DFT results

We ran optB88-vdW//rev-vdW-DF2 on the decomposition of the HF adsorbate to F and H adatoms on rhodium (211) (remark: the same calculation in rev-vdW-DF2 missed its lab check) and found that its E_a from the adsorbed reactant is 0.43 eV and its energy of the activated complex relative to the reactant in the gas phase is 0.07 eV.
We ran RPBE//rev-vdW-DF2 on the decomposition of the PO adsorbate to O and P adatoms on iridium (111) and found that its E_a from the adsorbed reactant is 1.74 eV.